Calculated properties

| crystal | symmetry | method | remark | result |
|---|---|---|---|---|
| Dy2Ni2Cd3 | Cmmm | r²SCAN | 4f moments left out | magnetic moment per atom 0.00 Bohr magnetons per atom |
| Cd3TeSe2 | #43 | G₀W₀@r2SCAN (with r2SCAN's spin-orbit coupling added) | - | minimum vertical band gap from one-shot GW with spin-orbit coupling 1.49 eV; calculated energy of the minimum direct gap above E_g in G₀W₀ with SO coupling 0.00 eV |
| ordered CdTe0.8Se0.2 | #82 | r2SCAN+rVV10 | - | incompressibility 45 GPa |
| MnTbSi | #62 | r²SCAN | 4f moments left out | magnetic moment per atom 0.00 Bohr magnetons per atom |